First-principles data

Crystal	Space group	System	Method	Remark	Electron work function [eV]
ScHfN2	R-3m	(11-20) surface, 4.8 Å film	GGA-PBEsol	-	2.95
Ga$_{3}$ZnLa (001)	P2$_{1}$/m	5.7-Å-thick slab	HSE06 hybrid DFT	doubtful	3.63
D0a Ni$_{3}$Nb (001)	-	9.0-Å-thick slab	GGA-PBEsol	-	4.31
Ni$_{2}$Nb (10$\bar{1}$0)	P6$_{3}$/mmc	8.2-Å-thick slab	HSE06 hybrid DFT	-	4.17
Ti6Bi2P	-	(10-10) film, about 12 Å thick (on the ordered crystal's own axes), with Zr for the outermost Ti	GGA-PBEsol	-	3.84
Al$_{6}$Zn$_{3}$La$_{2}$ (10$\bar{1}$0)	P$\bar{6}$2m	6.7-Å-thick slab	r2SCAN meta-GGA	-	3.68
InNb$_{4}$B$_{2}$P (11$\bar{2}$0)	P$\bar{6}$m2	6.5-Å-thick slab	SG4	-	3.72
PdRhScMg (110)	F$\bar{4}$3m	11.2-Å-thick slab	HSE06 hybrid DFT	-	4.01
BiSnIn	-	slab cut parallel to the (100) plane, ~9 Å thick, outermost In replaced by Tl	HSE06 hybrid DFT	-	3.95
ZnCuLa$_{2}$Si$_{2}$ (11$\bar{2}$0)	P$\bar{6}$m2	8.3-Å-thick slab	r2SCAN meta-GGA	-	3.45
Ca2MgPt2	Immm	(100) surface, 4.3 Å film	HSE06 hybrid DFT	-	3.28
NaOsO3	Pnma	(100) surface, 8.0 Å film	GGA-PBEsol	-	4.68
SnZrHf (001)	Pnma	13.6-Å-thick slab	HISS+SOC	-	3.15
Al$_{3}$Fe$_{4}$ (101)	I4/mmm	8.7-Å-thick slab	rev-vdW-DF2	-	4.27
GaPtMg$_{2}$Sr	-	slab cut parallel to the (100) plane, ~9 Å thick, outermost Ga replaced by Si	r2SCAN meta-GGA	-	3.41
CuSc$_{2}$S (001)	Cmcm	11.2-Å-thick slab	optB88-vdW	-	3.09